First-principles data

compound, space group, case, functional, remark, result
Ta3NbSeS11, "Pm, #6", -, rev-vdW-DF2, -, reflectance at 589 nm 43.86 %; refractive index at a wavelength of 589 nm 4.385; 589 nm extinction coefficient 1.498; refractive index at a wavelength of 193 nm 1.714; 193 nm extinction coefficient 2.257
(1 0 1) Ca4PtAu surface, "P4/mmm, #123", 4.0 Å slab, r2SCAN+D3(BJ), -, surface energy γ 0.7 J m-2
Au4Ag2Cd2Sn, "C2/m, #12", -, hybrid DFT (HSE06), -, N(E) within ~0.4 eV of EF 0.275 states/eV per atom
Ba3Pd2Ga2, Immm, "(100) surface, 10.9 Å film", WC, -, calculated VBM–CBM gap 0.0 eV
Ta3Nb4N7, "Amm2, #38", -, DFT (PBEsol), -, N(E) within ~0.4 eV of EF 0.126 states/eV per atom
Sr6Pt2Pd, -, "slab cut parallel to the (10-10) plane, approximately 13 Å thick, indexed in the unit cell of the ordered structure", DFT (PBEsol), -, electron work function 2.8 eV
(1 0 0) Pt2Pd2Ni5 surface, "C2/m, #12", 15.6 Å slab, DFT (PBEsol), -, ⟨dNN⟩ 2.471 Å; slab thickness between the outermost nuclei 14.54 Å; minimum interatomic distance 2.344 Å
TaTi6Nb5Al12, "I4mm, #107", -, DFT (PBEsol), -, cell volume per atom 16 Å³ per atom
(0001) Co2PtNi3 surface, "R-3m, #166", 6.2 Å slab, hybrid DFT (HSE06), "doubtful: the cells may be in different spin or electronic states, so their differences needn't come from the stated change", net spin moment 1.2 μB per atom
YZn2Ga, P63/mmc, "(10-10) surface, 11.1 Å film", DFT (r2SCAN), -, surface energy γ 1.4 J m-2
(1 0 0) Ni3Sb surface, "I4/mmm, #139", 3.7 Å slab, hybrid DFT (HSE06), -, N(E) within ~0.2 eV of EF 0.463 states/eV per atom
MgO2, Pa-3, "Rh substituting for Mg, 1 in 8", DFT (r2SCAN), -, total magnetization of the cell 1 Bohr magnetons; max. atomic spin moment ms 0.712 Bohr magnetons
ZrW4Mo5, P4/mmm, "(101) surface, 12.4 Å film", r2SCAN+SOC, -, calculated VBM–CBM gap 0.0 eV
La2Pd4As3P, P-4m2, "neutral Pd vacancy (site 2 of 3), 40-atom cell", hybrid DFT (HSE06), -, N(E) within ~0.4 eV of EF 0.295 states/eV per atom
(1 1 0) Ag4Cu surface, "I4/m, #87", 13.4 Å slab, hybrid DFT (HSE06), -, N(E) within ~0.2 eV of EF 0.241 states/eV per atom
chalcopyrite CuGaS2, "I-42d, #122", "substitutional Fe on the Cu site (Fe(Cu)), 1 of 8 replaced", PBEsol+SOC, -, total magnetization of the cell 2.998 Bohr magnetons; max. atomic spin moment ms 2.594 Bohr magnetons; maximum absolute m_orb over all atomic sites 0.108 Bohr magnetons